First-principles data

r2SCAN+rVV10 gives a near-interfacial O-DB (backed by 2 Al, H added) in the amorphous Al2O3/1L-MoS2 stack (1.8 Å into the amorphous Al2O3 from interface 1) (remark: one site in one model; a lower structure may be missing; not checked against measurements) a passivation reaction energy (negative if exothermic) exchanging atoms with H2 molecules (Fermi level at mid-gap of monolayer MoS2) of -1.83 eV.
transition-state theory on ωB97M-V//r2SCAN+rVV10 predicts that the etch step (*Ge)2SiCl2 + HCl(g) → (*Ge)SiCl3 + *GeH (HCl breaking the Si-Ge back bond; once the site has reacted with 1 Cl2; Ge in place of three of the site's Si neighbours) on (2×1) Si(100) with Cl on every dimer atom, one each (1.18 nm² cell) (remark: r2SCAN+rVV10 missed its lab check on barriers; a lower path may exist; includes the strain of a crowded layer) has a log10 of the rate of passing over the activation barrier in s⁻¹ per available site, gas reactant at 1 Torr, 25 °C of -30.0, a log10 of the rate of passing over the activation barrier in s⁻¹ per available site, gas reactant at 1 Torr, 250 °C of -16.2, a log10 of the rate of passing over the activation barrier in s⁻¹ per available site, gas reactant at 1 Torr, 600 °C of -8.7, a log10(k/s⁻¹) from the adsorbed state at 25 °C of -24.3 and a log10(k/s⁻¹) from the adsorbed state at 250 °C of -9.5.
HISS gives Cu on In's site in bixbyite In2O3 in Ia-3 (on the In site with 6 O neighbours at a mean 2.18 Å, net spin 3 μB at charge +1 and 2 μB at charge 0) (remark: the spin is unsure; the carrier changes its orbital on the way; the host also self-traps holes; such barriers missed their lab check, and real ones can be far lower) a Marcus-theory energy barrier to hole capture, initial charge 0 of 0.02 eV.
rev-vdW-DF2 predicts that Ni(tmeda)(CH3)Cl adsorbed on Ni(111) (tmeda: tetramethylethylenediamine) (remark: this method missed its lab check) has a ΔE_f (vs. Ni(s), CH4(g), NH3(g), HCl(g), H2(g)) of 4.34 eV.
HSE06 on r2SCAN+rVV10 geometries gives Hf0.5Zr0.5O2 (Pca2₁) ((011) film at -3% biaxial strain, one quasi-random Hf16Zr16O64 cell) (remark: not checked against measurements) a calculated energy gap of 5.65 eV.
DFT (LDA) gives HfO2 (polar orthorhombic Pca2₁) doped with Y on 6.25% of the cation sublattice and charge-balanced by vacancies on 1.56% of O sites ((001) film at +1% biaxial strain, one quasi-random Hf30Y2O63 cell, single domain, axis 1 the long one and 3 along the polarization as counted from fluorite) (remark: not checked against measurements) a piezoelectric tensor element e33 of -1.64 C/m², a piezoelectric tensor element e31 of -1.43 C/m², a piezoelectric tensor element e32 of -1.35 C/m², a piezoelectric tensor element e15 of -0.23 C/m² and a piezoelectric tensor element e24 of 0.61 C/m².
r2SCAN ΔSCF on r2SCAN+rVV10 geometries gives a surface Ge atom (bonded to 3 Ge, and to Cl of the adsorbate; 0.5 Å below the adsorbate-free surface's top heavy atom) beside reacted BCl3 (split into BCl2 (on Ge) and Cl (on Ge)) on clean Ge(100)-p(2×2) with buckled dimers (coverage 0.78 per nm²) (remark: its lab check passed, but had no case like this; a 3p hole stands in for the 3d one; other products may be lower) a Ge 3d5/2 BE (vs. E_vac of the adsorbate-free surface, one-point calibration to experiment) of 34.25 eV, a Ge 3d5/2 relative binding energy (substrate line set to zero) of 0.45 eV, a Ge 3d5/2 initial-state shift vs. the substrate line of 0.26 eV and a Ge 3d5/2 final-state shift vs. the substrate line of 0.19 eV.
rev-vdW-DF2//r2SCAN+rVV10 predicts that the etch step (*O)3Si(CH3) + HF(g) + NH3(g) → (*O)2SiF(CH3) + *OH + NH3(g) (HF breaking the Si-O back bond, with NH3 as the proton's relay) on amorphous SiO2 functionalized with Si-CH3 at 4.1 groups per nm² (at the Si that starts bonded to O at 1.62, O at 1.64, O at 1.67 and C at 1.85 Å, whose 1.62 Å bond breaks, 1.45 nm² cell) (remark: r2SCAN+rVV10 missed its lab check on barriers; may include the release of crowding strain; one patch of a glass that a learned potential made; one site of one small amorphous model) has an E(TS) − E(adsorbed reactants) of 0.63 eV, an E(TS) − E(separated reactants) of -0.46 eV and a reverse barrier from the adsorbed products of 0.21 eV.